r2SCAN on r2SCAN+rVV10 geometries predicts that a C atom (in CH3; bonded to 3 H, and to Si of the surface) of reacted GaMe3 (split into C2H6Ga (on O) and CH3 (on Si)) on amorphous SiO2 after drying, with 1.4 free OH/nm² and exposed, strained Si centers (coverage 0.69 per nm²) (remark: one small patch, and a learned potential made the glass; the surface is metastable, as it has a lower form; other products may be lower) has an initial-state Bader charge of C (no core hole) of -0.81 e, a Bader charge on core-ionised C, counting the hole's positive charge of -1.42 e and a ΔN_Bader of the adsorbate (core-hole state minus ground state, overestimates charge transfer) of 0.21.
HSE06 ΔSCF on r2SCAN+rVV10 geometries predicts that a surface Zn atom (bonded to 3 O, and to Cl of the adsorbate; 3.4 Å below the adsorbate-free surface's top heavy atom) beside intact adsorbed BCl3 on amorphous InGaZnO4 with 6.9 OH per nm² (coverage 0.86 per nm²) (remark: its lab check passed, but had no case like this; one small patch, and a learned potential made the glass; the surface is metastable, as it has a lower form; a bond of the surface opens) has a Zn 2p3/2 CLS relative to the substrate component of 0.50 eV.
BEEF-vdW on rescaled rev-vdW-DF2 geometries predicts that Mo in place of one Ru atom 4.6 Å below the Ru(10-10) surface (remark: the same calculation in rev-vdW-DF2 missed its lab check on pure metals) has a formation energy of substitutional Mo on the Ru site (referenced to the elemental solids) of -0.26 eV.